DFT results

PBEsol ΔSCF on r2SCAN+rVV10 geometries predicts that a surface O atom (bonded to H and Si, and to Nb of the adsorbate; donating an H bond to O; level with the adsorbate-free surface's top heavy atom) beside intact adsorbed Nb(OEt)5 on (101) surface of α-cristobalite SiO₂ with a single-silanol density of 4.9 nm⁻² (coverage 0.61 per nm²) (remark: its lab check passed, but had no case like this) has a core-level O 1s binding energy (from the vacuum level of the adsorbate-free surface, calibrated to one measured line) of 538.69 eV and a core-level O 1s binding-energy shift (relative to the substrate's own line) of 0.75 eV.

r2SCAN ΔSCF on r2SCAN+rVV10 geometries predicts that a surface O atom (bonded to Hf, and to Mo of the adsorbate; 0.7 Å above the adsorbate-free surface's top heavy atom) beside the adsorbed product of the step O-MoF5* + H2O → O-MoF4(OH)* + HF (earlier: MoF6 binds at O-H and loses F as HF) on hydroxylated m-HfO₂(1̄11) with terminal and bridging OH coverages of 2.3 and 2.3 nm⁻² (coverage 0.76 per nm²) (remark: its lab check passed, but had no case like this; the product may have lower forms; less sure, as electrons probably drifted into a level that the hole pulls down) has a core-level O 1s binding energy (from the vacuum level of the adsorbate-free surface, calibrated to one measured line) of 537.03 eV, a core-level O 1s binding-energy shift (relative to the substrate's own line) of 1.82 eV and a final-state (screening) part of the O 1s shift (relative to the substrate's own line) of -0.23 eV.

HSE06 ΔSCF on r2SCAN+rVV10 geometries gives an O atom (in CHO2; bonded to C; accepting an H bond from O) of reacted HCOOH (split into CHO2 (on Al) and H (on O)) on OH-terminated amorphous Al₂O₃ (7.2 OH nm⁻²) (coverage 0.90 per nm²) (remark: one small patch, and a learned potential made the glass; the surface is metastable, as it has a lower form; other products may be lower) a core-level O 1s binding energy (from the vacuum level of the adsorbate-free surface, calibrated to one measured line) of 537.58 eV and a core-level O 1s binding-energy shift (relative to the substrate's own line) of 1.59 eV.